Calculations on Sr5CaGa4As8 (C2) with HISS yield a V/N of 26 Å³/atom. Calculations on double perovskite Ba2ScNbO6 with DFT-HSE06 yield a V/N of 14 Å³/atom.